Computed values

Formula  Space group  Case  Functional  Remark  C_Q(¹¹B) [MHz]  N↑ − N↓ in the atom's Voronoi cell [electrons]
h-BN  P63/mmc  complex of an O substitutional on N and a Si substitutional on B, at the measured lattice, charge -1, spin 1/2, about C1 symmetry, nucleus: B with 3 N at 1.42 to 1.46 Å, 2.58 Å from the atom with the most spin  r2SCAN on HSE06 geometries  this charge is never the stable one  3.73  0.008